[r2SCAN+rVV10] amorphous Al2O3 with 7.2 OH per nm², MoO2Cl2 adsorbed on a full inhibitor layer of 1,2,4-triazole (bound by triazole + OH* → C2H2N3* + H2O; 2.7 per nm²), less one molecule per cell,, 1.11 nm² cell (remark: one patch of a glass that a learned potential made; the slab has a lower form): nearest-neighbor distance from the molecule's Cl to surface H = 2.22 Å, nearest-neighbor distance from the molecule's O to surface H = 1.85 Å, nearest-neighbor distance from the molecule's Mo to surface O = 2.10 Å, height of the precursor's Mo relative to the undisturbed layer's topmost non-H atom = -0.8 Å, net charge of the adsorbed molecule by Bader charge analysis = -0.16 e